Computed values

clean Si-Co-Si trilayer-terminated CoSi2(111), N atom (bonded to N, and to Co of the surface) of intact adsorbed N2, 0.91 nm⁻² coverage
functional: r2SCAN ΔSCF on r2SCAN+rVV10 geometries
remark: its lab check passed, but had no case like this
N 1s XPS peak position on a Fermi-referenced binding-energy scale calibrated with one measured line: 400.47 eV

clean (100) surface of germanium with p(2×2) ordering of buckled dimers, N atom (in H8NSi3; bonded to 3 Si) of reacted trisilylamine (split into H8NSi3 (on Ge) and H (on Ge)), 0.78 nm⁻² coverage
functional: r2SCAN ΔSCF on r2SCAN+rVV10 geometries
remark: its lab check passed, but had no case like this; other products may be lower
EB(N 1s) (adsorbate-free surface E_vac = 0, calibrated to one experimental line): 403.00 eV

gaseous di-sec-butylamine (HNsBu2), N atom (bonded to H and 2 C), isolated gas-phase molecule
functional: PBEsol ΔSCF on r2SCAN+rVV10 geometries
N 1s ionization potential (IP, relative to vacuum, aligned to one experimental line): 404.09 eV
N 1s chemical shift referenced to the nitrogen atom bonded to 3 H in the free NH3 molecule: -1.43 eV

bare AlN(10-10), N atom (in C4H12NSi; bonded to 2 C and Si, and to Al of the surface) of reacted SiMe3(NMe2) (split into C4H12NSi (on Al and N) and CH3 (on Al)), coverage 1.08 per nm²
functional: r2SCAN ΔSCF on r2SCAN+rVV10 geometries
remark: its lab check passed, but had no case like this; other products may be lower
EB(N 1s) (adsorbate-free surface E_vac = 0, calibrated to one experimental line): 404.77 eV
N 1s binding energy shift relative to the substrate peak: 3.66 eV
initial-state N 1s chemical shift referenced to the substrate signal: 2.97 eV
N 1s final-state shift vs. the substrate line: 0.69 eV

clean (0001) surface of ruthenium, N atom (in H3N2; bonded to H and N, and to 2 Ru of the surface) of the adsorbed product of the step N2H4 → NHNH2* + H* (N2H4 dissociates at a bond to H), 0.99 nm⁻² coverage
functional: PBEsol ΔSCF on r2SCAN+rVV10 geometries
remark: the product may have lower forms
N 1s XPS peak position on a Fermi-referenced binding-energy scale calibrated with one measured line: 399.41 eV

clean (110) surface of molybdenum, N atom (bonded to 2 C, and to Mo of the surface) of intact adsorbed pyridine, 0.89 nm⁻² coverage
functional: RPBE ΔSCF on r2SCAN+rVV10 geometries
remark: its lab check passed, but had no case like this
N 1s XPS peak position on a Fermi-referenced binding-energy scale calibrated with one measured line: 398.04 eV

pristine (0001) facet of β-phase Si3N4, N atom (in C4H11NSi; bonded to 2 C and Si, and to Si of the surface) of reacted SiMe3(NMe2) (split into C4H11NSi (on N and Si), H (on N) and CH3 (on Si)), 0.67 nm⁻² coverage
functional: r2SCAN ΔSCF on r2SCAN+rVV10 geometries
remark: its lab check passed, but had no case like this; the surface is metastable, as it has a lower form; other products may be lower
EB(N 1s) (adsorbate-free surface E_vac = 0, calibrated to one experimental line): 406.52 eV
N 1s binding energy shift relative to the substrate peak: 3.89 eV
initial-state N 1s chemical shift referenced to the substrate signal: 3.55 eV
N 1s final-state shift vs. the substrate line: 0.34 eV

Si(100)-(2×1), with one NH2 and one H on each dimer, and every NH2 on the same side of the row, surface N atom (bonded to 2 H and Si, and to Al of the adsorbate; donating an H bond to N; 0.1 Å below the adsorbate-free surface's top heavy atom) beside intact adsorbed AlCl3, coverage 0.85 per nm²
functional: HSE06 ΔSCF on r2SCAN+rVV10 geometries
remark: its lab check passed, but had no case like this
EB(N 1s) (adsorbate-free surface E_vac = 0, calibrated to one experimental line): 403.80 eV

clean (111) surface of iridium, N atom (bonded to H and 2 C, and to Ir of the surface) of intact adsorbed pyrrole, 0.98 nm⁻² coverage
functional: PBEsol ΔSCF on r2SCAN+rVV10 geometries
remark: its lab check passed, but had no case like this
N 1s XPS peak position on a Fermi-referenced binding-energy scale calibrated with one measured line: 400.38 eV

(0001) surface of α-quartz (SiO2) with 9.7 geminal silanol groups per nm², N atom (in a molecule with no bond to the surface; bonded to 2 H and 2 C; donating 2 H bonds to O) of intact adsorbed HNMe2, 0.70 nm⁻² coverage
functional: HSE06 ΔSCF on r2SCAN+rVV10 geometries
remark: its lab check passed, but had no case like this
EB(N 1s) (adsorbate-free surface E_vac = 0, calibrated to one experimental line): 406.81 eV

monoclinic HfO2(-111) hydroxylated to 2.3 bridged and 2.3 terminal OH groups/nm², N atom (bonded to 2 C and Hf; one of 2 alike) of intact adsorbed Hf(NMe2)4, 0.76 nm⁻² coverage
functional: r2SCAN ΔSCF on r2SCAN+rVV10 geometries
remark: its lab check passed, but had no case like this; at best metastable, as a reacted form is lower
EB(N 1s) (adsorbate-free surface E_vac = 0, calibrated to one experimental line): 402.62 eV

clean m-ZrO2(-111), N atom (in C9H24HfN3; bonded to 2 C and Hf, and to Zr of the surface; one of 2 alike) of the adsorbed product of the step Hf(NEtMe)4 → Hf(NEtMe)3* + NEtMe*, 0.75 nm⁻² coverage
functional: r2SCAN ΔSCF on r2SCAN+rVV10 geometries
remark: its lab check passed, but had no case like this; the product may have lower forms
EB(N 1s) (adsorbate-free surface E_vac = 0, calibrated to one experimental line): 402.93 eV

gaseous (tert-butylimido)tris(ethylmethylamido)tantalum (Ta(NtBu)(NEtMe)3), N atom (bonded to 2 C and Ta; one of 3 alike), isolated gas-phase molecule
functional: PBEsol ΔSCF on r2SCAN+rVV10 geometries
remark: its lab check passed, but lacked some of these elements
N 1s ionization potential (IP, relative to vacuum, aligned to one experimental line): 403.15 eV
N 1s chemical shift referenced to the nitrogen atom bonded to 3 H in the free NH3 molecule: -2.37 eV

pristine TiN (100) facet, N atom (in C6H18N3Sn; bonded to 2 C and Sn) of reacted Sn(NMe2)4 (split into C6H18N3Sn (on Ti) and C2H6N (on Ti)), 0.86 nm⁻² coverage
functional: RPBE ΔSCF on r2SCAN+rVV10 geometries
remark: its lab check passed, but had no case like this; other products may be lower; the hole is probably overscreened in this small cell; a charge-transfer final state, so the main line may lie higher
N 1s XPS peak position on a Fermi-referenced binding-energy scale calibrated with one measured line: 398.51 eV
N 1s binding energy shift relative to the substrate peak: 1.29 eV

GaN with Si3N4 films on its polar faces, mean line of the regular N atoms inside the amorphous Si3N4 in a stack
functional: r2SCAN ΔSCF on HSE06 geometries
remark: one small model of the interface; includes this model's interface dipole
nitrogen 1s core-electron binding energy (ref. GaN VBM, single-line experimental calibration): 395.87 eV

amorphous HfO2 and amorphous SiO2 between TiN(001) electrodes with 1.7 more O per nm², N atom (bonded to 5 Ti at 2.07 to 2.19 Å and 1 La at 2.85 Å; bonded to the added La; in the electrode's outer plane against the amorphous HfO2) at La on Hf's site (2.9 Å into the amorphous HfO2 from the electrode's outer plane) in a stack
functional: r2SCAN ΔSCF
remark: atoms' shifts narrowly missed their lab check; one small model of the interface; includes a wider rearrangement of the stack
Fermi-level-referenced N 1s binding energy (calibrated with one measured line): 396.78 eV
ΔBE of N 1s (reference: mean line inside the electrode, defect absent): -0.39 eV

bare amorphous InGaZnO4, N atom (bonded to 2 C and Si) of intact adsorbed SiH(NMe2)3, coverage 0.86 per nm²
functional: HSE06 ΔSCF on r2SCAN+rVV10 geometries
remark: its lab check passed, but had no case like this; one small patch, and a learned potential made the glass; at best metastable, as a reacted form is lower; a bond of the surface opens
EB(N 1s) (adsorbate-free surface E_vac = 0, calibrated to one experimental line): 404.22 eV

hydroxylated α-Al2O3(0001) (15.3 bridging OH/nm²), N atom (in C12H30HfN3; bonded to 2 C and Hf; one of 3 alike) of the adsorbed product of the step O-H* + Hf(NEt2)4 → O-Hf(NEt2)3* + HNEt2, 0.73 nm⁻² coverage
functional: r2SCAN ΔSCF on r2SCAN+rVV10 geometries
remark: its lab check passed, but had no case like this; the product may have lower forms
EB(N 1s) (adsorbate-free surface E_vac = 0, calibrated to one experimental line): 401.09 eV

clean C54 TiSi2(001) surface, N atom (bonded to 2 C and Si, and to Ti of the surface) of intact adsorbed SiMe3(NMe2), 0.64 nm⁻² coverage
functional: RPBE ΔSCF on r2SCAN+rVV10 geometries
remark: its lab check passed, but had no case like this; the thin slab distorts; the surface is metastable, as it has a lower form; a bond of the surface opens
N 1s XPS peak position on a Fermi-referenced binding-energy scale calibrated with one measured line: 399.86 eV

hydroxylated (001) surface of anatase TiO2 with 4.7 terminal OH groups per nm², N atom (in C8H25HfN4; bonded to H, 2 C and Hf) of reacted Hf(NMe2)4 (turned into C8H25HfN4 (with H from the slab, on O and Ti)), 0.78 nm⁻² coverage
functional: PBEsol ΔSCF on r2SCAN+rVV10 geometries
remark: its lab check passed, but had no case like this; the real surface's full reconstruction is left out; other products may be lower
EB(N 1s) (adsorbate-free surface E_vac = 0, calibrated to one experimental line): 405.15 eV

pristine GaAs (110) facet, N atom (in C6H18HfN3; bonded to 2 C and Hf, and to Ga of the surface) of the adsorbed product of the step Hf(NMe2)4 → Hf(NMe2)3* + NMe2*, 0.74 nm⁻² coverage
functional: HSE06 ΔSCF on r2SCAN+rVV10 geometries
remark: its lab check passed, but had no case like this; the product may have lower forms
EB(N 1s) (adsorbate-free surface E_vac = 0, calibrated to one experimental line): 403.92 eV

amorphous HfO2 capacitor with TaN(001) electrodes and 4.8 excess O atoms per nm², N atom (bonded to 2 Ta at 1.98 to 2.04 Å and 1 Hf at 2.08 Å; 1.2 Å from the defect's centre; 1.5 Å into the amorphous HfO2 from the electrode's outer plane) at an O vacancy (2.0 Å into the amorphous HfO2 from the electrode's outer plane) in a stack
functional: LAK ΔSCF on r2SCAN geometries
remark: atoms' shifts narrowly missed their lab check; one small model of the interface; the stack has a lower, rebuilt form; includes a wider rearrangement of the stack; atoms move off their sites; a lower structure may be missing
Fermi-level-referenced N 1s binding energy (calibrated with one measured line): 396.12 eV
ΔBE of N 1s (reference: mean line inside the electrode, defect absent): -1.85 eV

amorphous Al2O3 capacitor with TiN(001) electrodes and 5.2 excess O atoms per nm², added N atom (bonded to 1 N at 1.35 Å, 1 Al at 1.88 Å and 2 Ti at 1.96 to 2.05 Å; 1.0 Å outside the electrode's outer plane) at interstitial N (1.0 Å outside the electrode's outer plane) in a stack
functional: LAK ΔSCF on r2SCAN geometries
remark: atoms' shifts narrowly missed their lab check; one small model of the interface; the stack has a lower, rebuilt form; includes a wider rearrangement of the stack; atoms move off their sites
Fermi-level-referenced N 1s binding energy (calibrated with one measured line): 397.45 eV
ΔBE of N 1s (reference: mean line inside the electrode, defect absent): 0.21 eV

pristine MgO (100) facet, N atom (bonded to 3 Si, and to Mg of the surface) of intact adsorbed trisilylamine, 0.71 nm⁻² coverage
functional: r2SCAN ΔSCF on r2SCAN+rVV10 geometries
remark: its lab check passed, but had no case like this; at best metastable, as a reacted form is lower
EB(N 1s) (adsorbate-free surface E_vac = 0, calibrated to one experimental line): 402.33 eV

Si0.5Ge0.5(100)-(2×1):H with one H per dimer atom, N atom (bonded to 3 C; one of 2 alike) of intact adsorbed 1,3-dimethylimidazol-2-ylidene, 0.82 nm⁻² coverage
functional: PBEsol ΔSCF on r2SCAN+rVV10 geometries
remark: one random arrangement of the alloy; at best metastable, as a reacted form is lower; a bond of the surface opens; less sure, as electrons probably drifted into a level that the hole pulls down
EB(N 1s) (adsorbate-free surface E_vac = 0, calibrated to one experimental line): 406.53 eV